Calculated properties

Sr2CoH5 (I4mm) by r²SCAN → dNN(Co–H) 1.57 angstrom, dNN(Sr–H) 2.61 angstrom
hexagonal Ga₄Au₆Sr (P6̄m2) by r²SCAN → dNN(Au–Ga) 2.56 angstrom, dNN(Sr–Au) 3.35 angstrom
cubic Ta₃SiN₄ (Pm3̄m) by r²SCAN → dNN(Si–N) 2.20 angstrom, dNN(Ta–N) 2.20 angstrom
hexagonal TlNaTe₂ (P6̄m2) by r²SCAN+rVV10 → nearest-neighbour spacing d(Te–Te) 2.87 angstrom, dNN(Na–Te) 3.20 angstrom, dNN(Tl–Te) 3.41 angstrom
HfNbNi2Si4 (P4mm) by r²SCAN → dNN(Ni–Si) 2.27 angstrom, nearest-neighbour spacing d(Si–Si) 2.54 angstrom, dNN(Nb–Si) 2.68 angstrom, dNN(Hf–Si) 2.73 angstrom
tetragonal Pd₆MnMg (P4/mmm) by r²SCAN → dNN(Mn–Pd) 2.75 angstrom, nearest-neighbour spacing d(Pd–Pd) 2.75 angstrom, dNN(Mg–Pd) 2.77 angstrom
rhombohedral Ca₃Te₂ (R3̄m) by r²SCAN+rVV10 → dNN(Ca–Te) 3.15 angstrom
orthorhombic Mo₂LaB₆ (Immm) by r²SCAN → nearest-neighbour spacing d(B–B) 1.78 angstrom, dNN(Mo–B) 2.26 angstrom, dNN(La–B) 2.91 angstrom
orthorhombic In₂SrLiBr₅ (Cmc2₁) by r²SCAN+rVV10 → dNN(Li–Br) 2.47 angstrom, dNN(Sr–Br) 3.02 angstrom, dNN(In–Br) 3.19 angstrom
triclinic manganese(II) phosphate (P1̄) by r²SCAN+U → dNN(P–O) 1.53 angstrom, dNN(Mn–O) 2.08 angstrom
monoclinic Au₅SrBa₅ (C2/m) by r²SCAN → dNN(Sr–Au) 3.21 angstrom, dNN(Ba–Au) 3.26 angstrom
tetragonal Fe₂TaTi₃ (P4/mmm) by r²SCAN → dNN(Ti–Fe) 2.54 angstrom, dNN(Ti–Ta) 2.90 angstrom
tetragonal Al₂Cu₅Ni (P4/mmm) by r²SCAN → dNN(Cu–Al) 2.51 angstrom, nearest-neighbour spacing d(Cu–Cu) 2.51 angstrom, dNN(Ni–Al) 2.51 angstrom
rhombohedral ZnAu₄Mg₂Sc (R3̄m) by r²SCAN → dNN(Au–Zn) 2.73 angstrom, dNN(Mg–Au) 2.80 angstrom, dNN(Sc–Au) 2.84 angstrom
Pd4Pt2Sn (C2/m) by r²SCAN → nearest-neighbour spacing d(Pd–Pd) 2.77 angstrom, dNN(Pd–Pt) 2.77 angstrom, nearest-neighbour spacing d(Pt–Pt) 2.77 angstrom, dNN(Pd–Sn) 2.78 angstrom
trigonal BaSnAs₂O₈ (P3̄) by r²SCAN → dNN(As–O) 1.66 angstrom, dNN(Sn–O) 2.04 angstrom, dNN(Ba–O) 2.97 angstrom
monoclinic CuNd₂Ge₂O₈ (Cm) by r²SCAN+U → dNN(Ge–O) 1.75 angstrom, dNN(Cu–O) 1.88 angstrom, dNN(Nd–O) 2.33 angstrom
tetragonal TiTl₂Br₅Cl (I4mm) by r²SCAN+rVV10 → dNN(Ti–Cl) 2.31 angstrom, dNN(Ti–Br) 2.49 angstrom, dNN(Tl–Br) 3.56 angstrom
orthorhombic Al₅Ni₆Mg (Immm) by r²SCAN → dNN(Ni–Al) 2.46 angstrom, dNN(Mg–Ni) 2.54 angstrom
orthorhombic AgCu₉ (Pmmm) by r²SCAN → nearest-neighbour spacing d(Cu–Cu) 2.51 angstrom, nearest-neighbour spacing d(Ag–Ag) 2.61 angstrom
monoclinic FrLaC₂O₆ (C2/c) by r²SCAN → dNN(C–O) 1.27 angstrom, dNN(La–O) 2.47 angstrom, dNN(Fr–O) 3.08 angstrom
orthorhombic ZrHfSi (Ima2) by r²SCAN → nearest-neighbour spacing d(Si–Si) 2.62 angstrom, dNN(Hf–Si) 2.81 angstrom, dNN(Zr–Si) 2.81 angstrom
Ca4PbSn (P4/mmm) by r²SCAN → dNN(Ca–Sn) 3.27 angstrom, dNN(Ca–Pb) 3.28 angstrom
orthorhombic Tl₅AsS₄Cl₂ (Amm2) by r²SCAN+rVV10 → dNN(As–S) 2.17 angstrom, dNN(Tl–Cl) 3.00 angstrom, dNN(Tl–S) 3.01 angstrom
KNaRuBr6 (P312) by r²SCAN+rVV10 → dNN(Ru–Br) 2.49 angstrom, dNN(Na–Br) 2.89 angstrom, dNN(K–Br) 3.21 angstrom
orthorhombic InMnLaS₃ (Pnma) by r²SCAN → dNN(Mn–S) 2.36 angstrom, dNN(In–S) 2.86 angstrom, dNN(La–S) 2.90 angstrom
tetragonal Ca₁₀Sb₄O₃ (I4/mmm) by r²SCAN → dNN(Ca–O) 2.33 angstrom, dNN(Ca–Sb) 3.17 angstrom
monoclinic AuPtPd (C2/m) by r²SCAN → nearest-neighbour spacing d(Pt–Pt) 2.75 angstrom, nearest-neighbour spacing d(Pd–Pd) 2.77 angstrom, nearest-neighbour spacing d(Au–Au) 2.79 angstrom
hexagonal Cu₃BrCl₃ (P6₃/m) by r²SCAN+rVV10 → dNN(Cu–Cl) 2.25 angstrom, dNN(Cu–Br) 2.40 angstrom
cubic HgNa₆Br₆Cl₂ (Fm3̄m) by r²SCAN+rVV10 → dNN(Hg–Br) 2.83 angstrom, dNN(Na–Cl) 2.89 angstrom
Sc4AuGeC2 (P-6m2) by r²SCAN → dNN(Sc–C) 2.27 angstrom, dNN(Sc–Au) 2.92 angstrom, dNN(Sc–Ge) 2.94 angstrom
Co4PtAl5 (P4/mmm) by r²SCAN → dNN(Co–Al) 2.44 angstrom, dNN(Pt–Al) 2.64 angstrom